Simulation summary

Formula, Case, Theory, Remark, Result
180° domain wall on the (21-30) plane in wurtzite BN, "IDB* inversion domain boundary, kinks every 2½ unit cells, wall step by motion of these kinks, biaxial strain of -2% normal to the c axis", r2SCAN, not checked against measurements, "γ_DW 994.3 mJ/m²; domain-wall motion barrier per unit wall area 653.3 mJ/m²; domain-to-domain polarization change, ΔP 439.2 μC/cm2"
Mo(110)-(2×1) with 0.5 ML of O in threefold hollow sites, "C atom (bonded to H, 2 C and Hf; one of 10 alike) of intact adsorbed HfCp2Me2, adsorption density 0.89 nm⁻²", r2SCAN ΔSCF on r2SCAN+rVV10 geometries, "its lab check passed, but had no case like this; at best metastable, as a reacted form is lower; the hole is probably overscreened in this small cell; a charge-transfer final state, so the main line may lie higher", C 1s core-level binding energy relative to E_F (calibrated against one experimental peak) 285.39 eV